Simulation summary

According to r2SCAN, Ba4SnSiSe8 (space group Pm) (remark: doubtful) has a hole conductivity effective mass (directional harmonic mean) of 0.474 mₑ.
At the TASK level, K2MgCl2I2 (space group I4/mmm, tetragonal) shows a hole conductivity effective mass (directional harmonic mean) of 1.467 mₑ.
At the PBEsol level, ordered K0.5Li0.5O (space group P63/mmc, hexagonal) shows a hole conductivity effective mass (directional harmonic mean) of 1.524 mₑ.
According to mBJ, BeZn2S3 (beryllium zinc sulfide) (space group R3m, rhombohedral) has a hole conductivity effective mass (directional harmonic mean) of 0.674 mₑ.
At the rVV10 level, W4Se5STe2 (space group Cm, monoclinic) (remark: doubtful) shows a hole conductivity effective mass (directional harmonic mean) of 0.653 mₑ.
At the r2SCAN level, YPdAs (yttrium palladium arsenide) (space group F-43m, cubic) shows a hole conductivity effective mass (directional harmonic mean) of 0.113 mₑ.
According to SCAN+rVV10, In3P2As (space group I-4m2) has a hole conductivity effective mass (directional harmonic mean) of 0.110 mₑ.
At the N12 level, ZnAc2O4 (space group I4/mmm) shows a hole conductivity effective mass (directional harmonic mean) of 0.738 mₑ, a modulus of rigidity (Hill average) of 67.17 GPa, a Hill-averaged Young's modulus of 174.6 GPa, a second-order elastic constant C11 of 244.5 GPa and a second-order elastic constant C12 of 88.38 GPa.
According to BEEF-vdW, SnPbZn2SeTe3 (space group Pm, monoclinic) has a hole conductivity effective mass (directional harmonic mean) of 0.381 mₑ.
According to r2SCAN, SrTiP2O8 (space group P-3) has a hole conductivity effective mass (directional harmonic mean) of 1.905 mₑ.
At the HSE06 level, Ga5AlAs2Sb4 (space group P3m1, trigonal) (remark: doubtful: the gap is so narrow that the bands may be inverted) shows a hole conductivity effective mass (directional harmonic mean) of 0.089 mₑ.
According to r2SCAN, Rb2AuBr (space group R3m) has a hole conductivity effective mass (directional harmonic mean) of 3.050 mₑ.